With r2SCAN meta-GGA, we obtain for OsLuH₆ (R3̄m, no. 166) a volume of 8.1 Å³ per atom.
Calculations on antifluorite dimagnesium carbide (+1.5% isotropic strain within the (001) plane) with r2SCAN+D4 (remark: without LO-TO splitting) yield a highest zone-center phonon frequency of 396 cm⁻¹.